DFT results

According to r2SCAN on r2SCAN+rVV10 geometries, a C atom (bonded to O and Mo; one of 3 alike) of intact adsorbed Mo(CO)6 on adsorbate-free Ir (111) facet (adsorbed at a surface density of 0.98 × 10¹⁴ per cm²) (remark: at best metastable, as a reacted form is lower) has a Bader effective charge of carbon in the ground state of 0.92 e, a Q_Bader of C (final state, incl. core-hole charge) of 0.28 e, an adsorbate's uptake of Bader electrons in response to core ionisation (overstates the charge transfer) of 0.87 and a max–min spread in initial-state C 1s chemical shifts among like atoms of 0.07 eV.
At the r2SCAN on r2SCAN+rVV10 geometries level, a C atom (bonded to 3 H and C; one of 4 alike) of gaseous diisopropyltellurium (Te(iPr)2) (isolated molecular species) shows a Bader effective charge of carbon in the ground state of -0.01 e and a Q_Bader of C (final state, incl. core-hole charge) of -1.07 e.
According to r2SCAN on r2SCAN+rVV10 geometries, a C atom (bonded to 3 H and Ga; C-Ga 1.99 Å) of intact adsorbed GaMe3 on clean (1̄11) face of HfO₂ in the monoclinic phase (adsorbed at a surface density of 0.76 × 10¹⁴ per cm²) has a Bader effective charge of carbon in the ground state of -0.37 e, a Q_Bader of C (final state, incl. core-hole charge) of -1.20 e and an adsorbate's uptake of Bader electrons in response to core ionisation (overstates the charge transfer) of 0.13.
According to r2SCAN on r2SCAN+rVV10 geometries, a C atom (in a molecule with no bond to the surface; bonded to H, C and 2 Co) of intact adsorbed dicobalt hexacarbonyl tert-butylacetylene on amorphous SiO₂ surface at a coverage of 4.1 OH per nm² (adsorbed at a surface density of 0.69 × 10¹⁴ per cm²) (remark: one small patch, and a learned potential made the glass; the surface is metastable, as it has a lower form) has a Bader effective charge of carbon in the ground state of -0.31 e, a Q_Bader of C (final state, incl. core-hole charge) of -1.25 e and an adsorbate's uptake of Bader electrons in response to core ionisation (overstates the charge transfer) of 0.06.
At the r2SCAN on r2SCAN+rVV10 geometries level, a C atom (bonded to 2 H and 2 C; one of 2 alike) of intact adsorbed BuNH2 on O(2×1)/Mo(110) with threefold-hollow adsorption at θ_O = 0.5 (adsorbed at a surface density of 0.89 × 10¹⁴ per cm²) (remark: the hole is probably overscreened in this small cell) shows a Q_Bader of C (final state, incl. core-hole charge) of -1.08 e and an adsorbate's uptake of Bader electrons in response to core ionisation (overstates the charge transfer) of 0.24.
According to r2SCAN on r2SCAN+rVV10 geometries, a C atom (in C8H13Pt; bonded to 3 H and Pt; one of 2 alike) of the adsorbed product of the step Pt(MeCp)Me3 → Pt(MeCp)Me2* + Me* on Ru(0001) with one hcp-bound O atom per four top-layer Ru atoms (2×2 periodicity) (adsorbed at a surface density of 0.99 × 10¹⁴ per cm²) (remark: the product may have lower forms) has a Bader effective charge of carbon in the ground state of -0.16 e, a Q_Bader of C (final state, incl. core-hole charge) of -1.08 e, an adsorbate's uptake of Bader electrons in response to core ionisation (overstates the charge transfer) of 0.61 and a max–min spread in initial-state C 1s chemical shifts among like atoms of 0.05 eV.
According to r2SCAN on r2SCAN+rVV10 geometries, a C atom (bonded to 3 H and S) of intact adsorbed MeSH on bare Si(100) in the p(2×2) buckled-dimer reconstruction (adsorbed at a surface density of 0.85 × 10¹⁴ per cm²) (remark: at best metastable, as a reacted form is lower) has a Bader effective charge of carbon in the ground state of -0.13 e.
According to r2SCAN on r2SCAN+rVV10 geometries, a C atom (in C2H6Ga; bonded to 3 H and Ga; one of 2 alike) of reacted GaMe3 (split into C2H6Ga (on P) and CH3 (on In)) on bare InP(110) (coverage 0.68 per nm²) (remark: other products may be lower) has a Bader effective charge of carbon in the ground state of -0.43 e, a Q_Bader of C (final state, incl. core-hole charge) of -1.24 e and an adsorbate's uptake of Bader electrons in response to core ionisation (overstates the charge transfer) of 0.27.